Computed values

Si occupying Ru sites at a symmetric tilt boundary in CsCl-type RuAl (Σ = 5, boundary plane (210), tilt axis [001]), 0.84 at/nm² of solute
functional: RPBE
remark: not checked against measurements
segregation energy at the most favorable site relative to the corresponding bulk RuAl site, negative if segregating: -2.23 eV